Simulation summary

## LaCoNiGe2 (P4/nmm, No. 129), 1:1 superlattice
PET-OMat-S (machine-learned potential) results
G_H: 41.44 GPa
aggregate Young's modulus Y (VRH): 109.6 GPa
ν (Hill average): 0.323
polycrystalline longitudinal elastic wave velocity v_l: 4.544 km/s
transverse sound velocity v_t of the polycrystalline aggregate: 2.326 km/s
elastic Debye temperature θ_D: 299.2 K

## PdNiSe4 (P2/m, No. 10)
PBE results
calculated band gap: 0.00 eV

## Ni2SnBi (P-3m1, No. 164), 4:4 superlattice
optB88-vdW results
remark: doubtful: it includes the strain energy of another functional's geometry
enthalpy of formation: -0.13 eV atom⁻¹

## Sc2TaNbRu2Fe2 (Pma2, No. 28), 2:2 superlattice
LDA results
remark: doubtful: it includes the strain energy of another functional's geometry
enthalpy of formation: -0.41 eV atom⁻¹